Computed values

[r2SCAN meta-GGA] Lu₃TeS₂ in P-3m1, No. 164, on the lattice of La3TeS2: ρ_0 × λ (∥ c) = 20.67 10⁻¹⁶ Ω m²
[r2SCAN meta-GGA] PdAuAgSn₂ in P3m1, No. 156, on the lattice of PdAuCuSn2: ρ_0 × λ (∥ c) = 21.77 10⁻¹⁶ Ω m²
[DFT (PBEsol)] ZrNi2Si2 in I4/mmm, -0.75% uniaxial strain along [001]: ρ_0 × λ (∥ c) = 7.015 10⁻¹⁶ Ω m², strain energy per atom = 0.354 meV/atom, uniaxial tensile stress (negative in compression) = -1.336 GPa
[DFT (PBEsol)] SrAl₂ in I4₁/amd, No. 141, on the lattice of SrZn2: ρ_0 × λ (∥ c) = 15.91 10⁻¹⁶ Ω m²
[DFT (PBEsol)] BaAlCu₂ in R3m, No. 160: ρ_0 × λ (∥ c) = 23.23 10⁻¹⁶ Ω m²
[DFT (PBEsol)] CaMgPd₂Ga₂ in P-3m1, No. 164: ρ_0 × λ (∥ c) = 19.55 10⁻¹⁶ Ω m²
[DFT (PBEsol)] TiAuZn₄ in P6/mmm, No. 191, on the lattice of ZrAuZn4: ρ_0 × λ (∥ c) = 9.104 10⁻¹⁶ Ω m²
[r2SCAN meta-GGA] BaMg2AuZn in I4mm: ρ_0 × λ (∥ c) = 15.73 10⁻¹⁶ Ω m²
[r2SCAN meta-GGA] TaZn₅ in P-62m, No. 189: ρ_0 × λ (∥ c) = 21.26 10⁻¹⁶ Ω m²
[r2SCAN meta-GGA] ZrPd2P2 in P-3m1: ρ_0 × λ (∥ c) = 7.955 10⁻¹⁶ Ω m²
[DFT (PBEsol)] Pt₂Cu in P6₃/mmc, No. 194: ρ_0 × λ (∥ c) = 7.229 10⁻¹⁶ Ω m²
[DFT (PBEsol)] AlB2-type ScB2 in P6/mmm: ρ_0 × λ (∥ c) = 10.87 10⁻¹⁶ Ω m²
[DFT (PBEsol)] Ru₅Ni in P-6m2, No. 187, on the lattice of Ru5Pt: ρ_0 × λ (∥ c) = 7.977 10⁻¹⁶ Ω m²
[r2SCAN meta-GGA] ScTiP in P4/nmm, No. 129: ρ_0 × λ (∥ c) = 27.34 10⁻¹⁶ Ω m²
[r2SCAN meta-GGA] YRu₂Ge₂ in I4/mmm, No. 139: ρ_0 × λ (∥ c) = 10.82 10⁻¹⁶ Ω m²
[r2SCAN meta-GGA] LaNiZnGe₂ in I-4m2, No. 119, on the lattice of LaPdZnGe2: ρ_0 × λ (∥ c) = 23.85 10⁻¹⁶ Ω m²